Computed values

| formula | case | theory | remark | ¹⁷O quadrupole coupling C_Q (eQV_zz/h) [MHz] |
|---|---|---|---|---|
| a-InGaZnO4 | O atom (bonded to 1 In and 2 Ga; 3.48 Å from the defect) at an O vacancy (charge +2; the missing O was bonded to 3 In and 1 Zn; nearest metals Zn at 1.7 Å, In at 2.2 Å, In at 2.3 Å, Ga at 3.1 Å and Ga at 3.3 Å) | LAK on r2SCAN geometries | such values missed their lab check; a learned potential made the glass; includes a lasting rearrangement of the glass | 4.63 |